Relaxed structures from a DFT study of these cases, among others:
- the reaction 1/2 O2(g) → O(surface) on Ge(110), with one H on each top Ge atom, after adsorbing 0.7 O per nm²
- the reaction O(g) → O(surface) on Ge(110), with one H on each top Ge atom, after adsorbing 0.7 O per nm²
- the reaction H2O(g) → O(surface) + H2(g) on Ge(110), with one H on each top Ge atom, after adsorbing 0.7 O per nm²
- the removal of one surface atom as Ge(g) on Ge(110), with one H on each top Ge atom, after adsorbing 0.7 O per nm²
- the removal of one surface atom as GeO(g) on Ge(110), with one H on each top Ge atom, after adsorbing 0.7 O per nm²
- the removal of one surface atom as GeH(g) on Ge(110), with one H on each top Ge atom
- the reaction 1/2 O2(g) → O(surface) on Ge(110), with one H on each top Ge atom, after adsorbing 1.5 O per nm²
- the reaction O(g) → O(surface) on Ge(110), with one H on each top Ge atom, after adsorbing 1.5 O per nm²

They can include metastable forms and reference structures, such as a clean host or a free molecule. Learned potentials proposed many of the starting structures, and made any amorphous part.

The surface at one coverage (Ge60H24O), relaxed in r2SCAN+rVV10 with the first 24 atoms held:
85
Lattice="11.9997 0 0 0 11.3135 0 0 0 30" pbc="T T F"
H 2 0.518 2
H 6 0.518 2
H 10 0.518 2
H 0 3.724 2
H 4 3.724 2
H 8 3.724 2
H 2 6.175 2
H 6 6.175 2
H 10 6.175 2
H 0 9.381 2
H 4 9.381 2
H 8 9.381 2
Ge 2 1.414 3.253
Ge 6 1.414 3.253
Ge 10 1.414 3.253
Ge 0 2.828 3.253
Ge 4 2.828 3.253
Ge 8 2.828 3.253
Ge 2 7.071 3.253
Ge 6 7.071 3.253
Ge 10 7.071 3.253
Ge 0 8.485 3.253
Ge 4 8.485 3.253
Ge 8 8.485 3.253
Ge 0.001 4.242 5.235
Ge 3.999 4.244 5.233
Ge 8 4.243 5.233
Ge 2 5.656 5.234
Ge 6 5.655 5.233
Ge 10 5.654 5.229
Ge 0.001 9.901 5.234
Ge 4 9.9 5.233
Ge 8 9.902 5.233
Ge 2 11.312 5.233
Ge 5.999 11.312 5.233
Ge 10 11.312 5.234
Ge 2 1.411 7.226
Ge 5.998 1.414 7.224
Ge 10.002 1.411 7.227
Ge 0.002 2.827 7.228
Ge 3.998 2.829 7.225
Ge 8 2.825 7.222
Ge 2 7.07 7.227
Ge 5.999 7.071 7.224
Ge 9.999 7.074 7.215
Ge 0 8.486 7.226
Ge 4 8.486 7.226
Ge 7.999 8.487 7.225
Ge 5.999 0.001 9.219
Ge 0.001 4.24 9.222
Ge 3.999 4.244 9.218
Ge 8 4.247 9.208
Ge 1.998 5.657 9.221
Ge 5.998 5.657 9.216
Ge 10.003 5.654 9.203
Ge 0 9.895 9.224
Ge 4 9.898 9.221
Ge 7.999 9.901 9.22
Ge 2 11.31 9.219
Ge 10.001 11.311 9.222
Ge 1.999 1.427 11.189
Ge 5.999 1.433 11.191
Ge 10.008 1.432 11.192
Ge 0.006 2.819 11.2
Ge 3.997 2.813 11.189
Ge 8.004 2.811 11.176
Ge 2.003 7.077 11.199
Ge 5.997 7.085 11.189
Ge 10.008 7.098 11.174
Ge 0.014 8.471 11.206
Ge 3.997 8.466 11.193
Ge 7.991 8.474 11.198
H 2.006 0.533 12.444
H 6.008 0.543 12.447
H 9.993 0.542 12.449
H 3.998 3.705 12.445
H 8.001 3.713 12.434
H 5.997 6.188 12.442
H 4.003 9.359 12.447
H 0.007 3.71 12.453
H 2.01 6.184 12.452
H 0.007 9.368 12.457
H 7.985 9.367 12.453
H 9.398 5.432 12.696
O 10.119 6.072 12.654

The surface at one coverage (Ge60H24O2), relaxed in r2SCAN+rVV10 with the first 24 atoms held:
86
Lattice="11.9997 0 0 0 11.3135 0 0 0 30" pbc="T T F"
H 2 0.518 2
H 6 0.518 2
H 10 0.518 2
H 0 3.724 2
H 4 3.724 2
H 8 3.724 2
H 2 6.175 2
H 6 6.175 2
H 10 6.175 2
H 0 9.381 2
H 4 9.381 2
H 8 9.381 2
Ge 2 1.414 3.253
Ge 6 1.414 3.253
Ge 10 1.414 3.253
Ge 0 2.828 3.253
Ge 4 2.828 3.253
Ge 8 2.828 3.253
Ge 2 7.071 3.253
Ge 6 7.071 3.253
Ge 10 7.071 3.253
Ge 0 8.485 3.253
Ge 4 8.485 3.253
Ge 8 8.485 3.253
Ge 6 -0.001 5.233
Ge 0 4.247 5.224
Ge 4 4.242 5.236
Ge 7.999 4.243 5.234
Ge 2.001 5.656 5.231
Ge 5.999 5.657 5.236
Ge 9.999 5.657 5.234
Ge 0 9.901 5.234
Ge 4.002 9.9 5.234
Ge 7.998 9.9 5.233
Ge 2.002 11.31 5.233
Ge 9.998 11.31 5.233
Ge 2.003 1.408 7.228
Ge 5.998 1.408 7.228
Ge 9.997 1.411 7.225
Ge -0.001 2.818 7.2
Ge 4.001 2.826 7.229
Ge 7.997 2.825 7.225
Ge 2.001 7.077 7.217
Ge 6 7.073 7.229
Ge 9.999 7.077 7.223
Ge 0.001 8.491 7.23
Ge 4 8.49 7.229
Ge 8 8.49 7.228
Ge 2.001 0 9.229
Ge 10.005 0.005 9.227
Ge 0.003 4.249 9.172
Ge 3.999 4.241 9.221
Ge 7.997 4.245 9.213
Ge 2.003 5.658 9.203
Ge 5.996 5.657 9.221
Ge 9.999 5.653 9.208
Ge 0.001 9.896 9.234
Ge 3.997 9.889 9.235
Ge 8.001 9.901 9.226
Ge 5.998 11.309 9.225
Ge 0.022 2.813 11.139
Ge 2.026 1.436 11.206
Ge 5.999 1.43 11.193
Ge 9.998 1.444 11.205
Ge 4.014 2.831 11.208
Ge 7.994 2.82 11.188
Ge 2.006 7.061 11.203
Ge 5.999 7.075 11.201
Ge 9.997 7.084 11.18
Ge 0 8.46 11.209
Ge 4.001 8.457 11.214
Ge 7.995 8.462 11.192
H 6.011 0.54 12.45
H 7.99 3.718 12.441
H 9.979 6.179 12.435
H 8.009 9.351 12.449
H 1.99 0.55 12.464
H 10.012 0.558 12.465
H 4.019 3.723 12.458
H 6.016 6.179 12.451
H 4.005 9.358 12.462
H 11.974 9.355 12.463
O 0.156 3.934 12.577
H 1.448 5.314 12.65
O 2.111 6.031 12.658
H 11.306 4.342 12.784

The surface at one coverage (Ge60H24O6), relaxed in r2SCAN+rVV10 with the first 24 atoms held:
90
Lattice="11.9997 0 0 0 11.3135 0 0 0 30" pbc="T T F"
H 2 0.518 2
H 6 0.518 2
H 10 0.518 2
H 0 3.724 2
H 4 3.724 2
H 8 3.724 2
H 2 6.175 2
H 6 6.175 2
H 10 6.175 2
H 0 9.381 2
H 4 9.381 2
H 8 9.381 2
Ge 2 1.414 3.253
Ge 6 1.414 3.253
Ge 10 1.414 3.253
Ge 0 2.828 3.253
Ge 4 2.828 3.253
Ge 8 2.828 3.253
Ge 2 7.071 3.253
Ge 6 7.071 3.253
Ge 10 7.071 3.253
Ge 0 8.485 3.253
Ge 4 8.485 3.253
Ge 8 8.485 3.253
Ge 2 0.001 5.229
Ge 6 0.001 5.229
Ge 10 0.001 5.229
Ge 0 4.249 5.231
Ge 4 4.249 5.231
Ge 8 4.249 5.231
Ge 2 5.651 5.231
Ge 6 5.651 5.231
Ge 10 5.651 5.231
Ge 0 9.899 5.229
Ge 4 9.899 5.229
Ge 8 9.899 5.229
Ge 1.999 1.445 7.199
Ge 5.999 1.445 7.199
Ge 9.999 1.445 7.199
Ge 0 2.856 7.234
Ge 4 2.856 7.234
Ge 8 2.857 7.234
Ge 2 7.045 7.234
Ge 6 7.045 7.234
Ge 10 7.045 7.234
Ge -0.001 8.457 7.199
Ge 3.999 8.457 7.199
Ge 7.999 8.457 7.199
Ge 3.997 9.904 9.15
Ge 7.997 9.904 9.15
Ge 11.997 9.904 9.15
Ge 1.997 11.312 9.15
Ge 5.997 11.312 9.151
Ge 9.997 11.312 9.15
Ge 0.005 4.233 9.271
Ge 4.005 4.233 9.271
Ge 8.005 4.233 9.271
Ge 2.005 5.669 9.271
Ge 6.005 5.669 9.271
Ge 10.005 5.669 9.271
Ge 2.017 1.367 11.166
Ge 6.017 1.367 11.166
Ge 10.017 1.367 11.166
Ge 0.011 2.758 11.24
Ge 4.011 2.758 11.24
Ge 8.011 2.758 11.24
Ge 2.011 7.145 11.24
Ge 6.011 7.145 11.24
Ge 10.011 7.145 11.24
Ge 0.017 8.536 11.166
Ge 4.017 8.536 11.166
Ge 8.017 8.536 11.166
H 3.998 3.639 12.501
H 7.998 3.639 12.501
H 11.998 3.639 12.501
H 1.999 6.264 12.501
H 5.999 6.264 12.501
H 9.999 6.264 12.501
O 2.144 0.216 12.552
O 6.144 0.217 12.552
O 10.144 0.216 12.552
O 0.144 9.687 12.551
O 4.144 9.686 12.552
O 8.144 9.687 12.551
H 3.374 10.306 12.591
H 7.374 10.307 12.591
H 11.374 10.306 12.591
H 1.374 10.909 12.591
H 5.374 10.91 12.591
H 9.374 10.909 12.591

The surface at one coverage (Ge60H24O12), relaxed in r2SCAN+rVV10 with the first 24 atoms held:
96
Lattice="11.9997 0 0 0 11.3135 0 0 0 30" pbc="T T F"
H 2 0.518 2
H 6 0.518 2
H 10 0.518 2
H 0 3.724 2
H 4 3.724 2
H 8 3.724 2
H 2 6.175 2
H 6 6.175 2
H 10 6.175 2
H 0 9.381 2
H 4 9.381 2
H 8 9.381 2
Ge 2 1.414 3.253
Ge 6 1.414 3.253
Ge 10 1.414 3.253
Ge 0 2.828 3.253
Ge 4 2.828 3.253
Ge 8 2.828 3.253
Ge 2 7.071 3.253
Ge 6 7.071 3.253
Ge 10 7.071 3.253
Ge 0 8.485 3.253
Ge 4 8.485 3.253
Ge 8 8.485 3.253
Ge 0.001 4.246 5.229
Ge 4.001 4.246 5.229
Ge 8.001 4.246 5.229
Ge 2.001 5.654 5.229
Ge 6.001 5.654 5.229
Ge 10.001 5.654 5.229
Ge 0 9.903 5.229
Ge 4 9.903 5.229
Ge 8 9.903 5.229
Ge 2 11.311 5.229
Ge 6 11.311 5.229
Ge 9.999 11.311 5.229
Ge 2.002 1.416 7.216
Ge 6.002 1.416 7.216
Ge 10.002 1.416 7.215
Ge -0.001 2.829 7.216
Ge 3.999 2.829 7.216
Ge 7.999 2.829 7.216
Ge 1.999 7.073 7.216
Ge 5.999 7.073 7.216
Ge 9.999 7.073 7.216
Ge 0.002 8.485 7.216
Ge 4.002 8.485 7.216
Ge 8.002 8.485 7.216
Ge 2.014 0.014 9.219
Ge 6.014 0.014 9.219
Ge 10.014 0.014 9.219
Ge 3.987 4.231 9.219
Ge 7.987 4.231 9.219
Ge 11.987 4.231 9.219
Ge 1.987 5.671 9.219
Ge 5.987 5.671 9.219
Ge 9.987 5.671 9.219
Ge 0.014 9.888 9.219
Ge 4.014 9.888 9.219
Ge 8.014 9.888 9.219
Ge 1.993 1.413 11.252
Ge 5.993 1.413 11.252
Ge 9.993 1.413 11.252
Ge 0.008 2.833 11.252
Ge 4.008 2.833 11.253
Ge 8.007 2.833 11.253
Ge 2.007 7.07 11.252
Ge 6.007 7.07 11.253
Ge 10.007 7.07 11.253
Ge 3.993 8.49 11.252
Ge 7.993 8.49 11.252
Ge 11.993 8.49 11.252
O 1.835 0.231 12.604
O 5.835 0.231 12.604
O 9.835 0.231 12.604
O 0.166 4.014 12.605
O 4.165 4.014 12.605
O 8.165 4.014 12.605
O 2.165 5.888 12.605
O 6.165 5.888 12.605
O 10.165 5.888 12.605
O 3.835 9.671 12.604
O 7.835 9.671 12.604
O 11.834 9.671 12.604
H 3.396 4.63 12.656
H 7.395 4.63 12.656
H 11.395 4.63 12.656
H 1.395 5.272 12.654
H 5.395 5.272 12.654
H 9.395 5.272 12.654
H 0.604 10.288 12.654
H 4.604 10.288 12.654
H 8.604 10.288 12.654
H 2.605 10.928 12.654
H 6.605 10.928 12.653
H 10.604 10.928 12.653

The surface at one coverage (Ge60H24O24), relaxed in r2SCAN+rVV10 with the first 24 atoms held:
108
Lattice="11.9997 0 0 0 11.3135 0 0 0 30" pbc="T T F"
H 2 0.518 2
H 6 0.518 2
H 10 0.518 2
H 0 3.724 2
H 4 3.724 2
H 8 3.724 2
H 2 6.175 2
H 6 6.175 2
H 10 6.175 2
H 0 9.381 2
H 4 9.381 2
H 8 9.381 2
Ge 2 1.414 3.253
Ge 6 1.414 3.253
Ge 10 1.414 3.253
Ge 0 2.828 3.253
Ge 4 2.828 3.253
Ge 8 2.828 3.253
Ge 2 7.071 3.253
Ge 6 7.071 3.253
Ge 10 7.071 3.253
Ge 0 8.485 3.253
Ge 4 8.485 3.253
Ge 8 8.485 3.253
Ge 3.998 4.245 5.232
Ge 7.998 4.245 5.232
Ge 11.998 4.245 5.232
Ge 1.998 5.654 5.232
Ge 5.998 5.654 5.232
Ge 9.998 5.654 5.232
Ge 3.998 9.902 5.232
Ge 7.998 9.902 5.232
Ge 11.998 9.902 5.232
Ge 1.998 11.311 5.232
Ge 5.998 11.311 5.232
Ge 9.998 11.311 5.232
Ge 2.003 1.427 7.211
Ge 6.003 1.427 7.211
Ge 10.003 1.427 7.211
Ge 0.003 2.816 7.211
Ge 4.003 2.816 7.211
Ge 8.003 2.816 7.211
Ge 2.004 7.084 7.211
Ge 6.004 7.084 7.211
Ge 10.003 7.084 7.211
Ge 0.004 8.472 7.211
Ge 4.004 8.472 7.211
Ge 8.003 8.472 7.211
Ge 3.975 4.275 9.145
Ge 7.975 4.275 9.145
Ge 11.974 4.275 9.145
Ge 1.975 5.626 9.146
Ge 5.975 5.626 9.146
Ge 9.974 5.626 9.146
Ge 3.974 9.93 9.146
Ge 7.974 9.93 9.146
Ge 11.974 9.93 9.146
Ge 1.975 11.281 9.145
Ge 5.975 11.281 9.145
Ge 9.974 11.281 9.145
Ge 2.116 1.049 11.304
Ge 6.116 1.049 11.304
Ge 10.116 1.049 11.304
Ge 0.116 3.194 11.304
Ge 4.116 3.194 11.304
Ge 8.116 3.194 11.304
Ge 2.116 6.705 11.305
Ge 6.116 6.705 11.305
Ge 10.116 6.705 11.305
Ge 0.116 8.851 11.305
Ge 4.116 8.851 11.305
Ge 8.116 8.851 11.305
O 3.971 1.393 11.358
O 7.971 1.393 11.358
O 11.971 1.393 11.358
O 1.972 2.85 11.358
O 5.971 2.85 11.358
O 9.971 2.85 11.358
O 3.971 7.05 11.36
O 7.971 7.05 11.361
O 11.971 7.05 11.361
O 1.971 8.506 11.361
O 5.971 8.506 11.36
O 9.971 8.506 11.361
O 2.064 0.151 12.812
O 6.064 0.151 12.812
O 10.064 0.151 12.812
O 0.064 4.091 12.812
O 4.064 4.091 12.812
O 8.064 4.092 12.812
O 2.064 5.805 12.812
O 6.064 5.805 12.812
O 10.064 5.805 12.812
O 0.064 9.751 12.812
O 4.064 9.751 12.812
O 8.064 9.751 12.812
H 3.243 4.642 12.901
H 7.243 4.642 12.901
H 11.242 4.642 12.901
H 1.243 5.254 12.901
H 5.243 5.254 12.9
H 9.243 5.254 12.901
H 3.243 10.302 12.901
H 7.243 10.302 12.9
H 11.243 10.302 12.901
H 1.243 10.914 12.901
H 5.243 10.914 12.901
H 9.243 10.914 12.901

The surface at one coverage (Ge60H24O36), relaxed in r2SCAN+rVV10 with the first 24 atoms held:
120
Lattice="11.9997 0 0 0 11.3135 0 0 0 30" pbc="T T F"
H 2 0.518 2
H 6 0.518 2
H 10 0.518 2
H 0 3.724 2
H 4 3.724 2
H 8 3.724 2
H 2 6.175 2
H 6 6.175 2
H 10 6.175 2
H 0 9.381 2
H 4 9.381 2
H 8 9.381 2
Ge 2 1.414 3.253
Ge 6 1.414 3.253
Ge 10 1.414 3.253
Ge 0 2.828 3.253
Ge 4 2.828 3.253
Ge 8 2.828 3.253
Ge 2 7.071 3.253
Ge 6 7.071 3.253
Ge 10 7.071 3.253
Ge 0 8.485 3.253
Ge 4 8.485 3.253
Ge 8 8.485 3.253
Ge 11.997 4.238 5.247
Ge 4.013 4.261 5.2
Ge 8.002 4.272 5.164
Ge 1.994 5.627 5.196
Ge 6.011 5.672 5.243
Ge 3.998 9.934 5.198
Ge 8.044 9.942 5.21
Ge 1.965 11.277 5.207
Ge 6.012 0.004 5.29
Ge 10.025 0.056 5.271
Ge 10.004 5.645 5.257
Ge 11.952 9.875 5.257
Ge 1.988 1.458 7.113
Ge 8.075 2.804 7.053
Ge 3.917 8.448 7.095
Ge 8.053 8.457 7.131
Ge 3.998 2.838 7.159
Ge 1.947 7.011 7.176
Ge 5.991 7.176 7.19
Ge 11.918 8.373 7.206
Ge 6.027 1.487 7.27
Ge 11.973 2.843 7.26
Ge 10.022 1.355 7.357
Ge 9.958 6.927 7.364
Ge 7.887 4.213 8.982
Ge 4.045 4.341 9.059
Ge 6.01 5.744 9.141
Ge 2.013 5.655 9.217
Ge 1.98 0.464 9.307
Ge 4.18 9.463 9.25
Ge 8.362 9.556 9.255
O 5.899 9.985 9.333
Ge 0.053 4.197 9.366
Ge 0.022 9.342 9.431
Ge 6.231 0.44 9.531
Ge 9.951 5.434 9.502
O 10.113 10.07 9.464
O 1.839 8.9 9.612
O 0.401 11.077 9.742
O 8.007 11.295 9.703
Ge 10.014 0.623 9.838
O 3.525 11.034 9.798
O 7.394 2.916 10.159
O 2.009 1.889 10.332
O 4.389 3.395 10.527
O 4.171 8.153 10.464
O 8.086 8.333 10.463
Ge 2.493 7.578 10.646
O 11.539 8.349 10.842
O 9.662 5.965 11.169
Ge 3.266 2.395 11.514
Ge 5.835 6.101 11.56
Ge 0.437 3.402 11.653
Ge 5.277 1.059 11.754
Ge 7.448 3.236 11.889
O 4.139 5.893 12.103
O 9.136 3.007 12.223
Ge 7.826 8.393 12.206
O 2.113 3.516 12.256
O 1.98 8.079 12.274
O 11.72 1.979 12.383
O 6.813 4.796 12.352
Ge 0.26 8.476 12.439
O 6.342 7.509 12.48
O 11.771 4.809 12.61
O 6.496 1.994 12.678
O 7.624 10.048 12.746
Ge 10.199 6.305 12.819
O 5.11 10.922 12.76
O 2.448 0.227 12.916
H 6.677 10.28 12.886
H 1.548 11.161 13.031
O 9.866 0.218 13.103
O 9.145 7.75 13.098
H 8.955 11.169 13.149
Ge 10.158 1.945 13.188
H 0.502 5.137 13.186
O 0.186 10.064 13.153
H 11.292 10.48 13.159
O 11.63 7.184 13.398
H 3.076 8.623 13.474
Ge 3.767 5.266 13.721
H 5.19 3.485 13.893
O 4.225 3.563 13.852
Ge 3.711 10.747 13.856
O 9.582 5.246 14.089
O 2.055 5.477 14.081
O 3.538 9.057 14.224
H 8.798 5.668 14.462
H 1.939 6.215 14.692
H 4.751 7.09 14.701
O 10.158 2.529 14.819
H 10.031 3.496 14.776
O 4.717 6.143 14.9
H 3.83 1.2 15.288
O 4.034 0.259 15.353
